Simulation summary

Calculations on an O atom (bonded to 2 In, 1 Ga and 1 Zn; 2.50 Å from the defect) at an O vacancy holding one H (charge -1; as H on metal; the missing O was bonded to 2 In, 1 Ga and 1 Zn; nearest metals In at 2.1 Å, Ga at 2.1 Å, Zn at 2.2 Å, In at 2.3 Å and Zn at 3.3 Å) in InGaZnO$_4$ in the amorphous phase with r2SCAN meta-GGA (remark: not checked against measurements; a learned potential made the glass; it may ionize in a larger cell; metals trap two of the electrons, and in HSE06 such forms are almost never as stable as charge +1; without the cell's charged background, about 0.2 eV higher per unit of positive charge; with the core hole its sign may differ) yield an initial-state O 1s core-level binding energy shift relative to the O average in the defect-free film of 0.19 eV and a change in the atom's initial-state O 1s binding energy on introducing the defect of -0.15 eV. With r2SCAN meta-GGA, we obtain for B at the (11$\bar{2}$4)[1$\bar{1}$00] symmetric tilt grain boundary of hcp Ru (Ru substitutional site, 1.2 Å off the boundary plane, 1 solute/0.65 nm²) (remark: this method missed its lab check) a segregation energy with respect to the interstitial solute in bulk Ru (negative if bound) of -0.82 eV.